* orthorhombic Hf$_2$BN in Cmcm, No. 63: r2SCAN net moment 0.00 μB/atom
* orthorhombic Bi$_3$FeO$_6$ in Cmc2$_1$, No. 36: r2SCAN net moment 0.00 μB/atom
* Sc2Cr2TiO8 in C2/m: r2SCAN net moment 0.00 μB/atom
* orthorhombic Ca$_2$HgAs$_2$ in Cmc2$_1$, No. 36: r2SCAN+rVV10 net moment 0.00 μB/atom
* rhombohedral TiGeO$_3$ in R-3, No. 148: HSE06+D3 net moment 0.00 μB/atom
* LaErO3 in Pnma: HSE06 (remark: 4f moments left out) net moment 0.00 μB/atom
* Y2Ru in Pnma: r2SCAN net moment 0.00 μB/atom
* rhombohedral Tm$_3$RhO$_6$ in R-3, No. 148: r2SCAN (remark: 4f moments left out) net moment 0.00 μB/atom
* In2SnTe in I-42d: HSE06 net moment 0.00 μB/atom
* Sr4Ti3O10 in I4/mmm: r2SCAN+U+rVV10 net moment 0.00 μB/atom
* TlSe-type TlInS$_2$ in I4/mcm, No. 140: r2SCAN+rVV10 net moment 0.00 μB/atom
* monoclinic Cu$_3$AsSe$_2$S$_2$ in C2, No. 5: r2SCANh net moment 0.00 μB/atom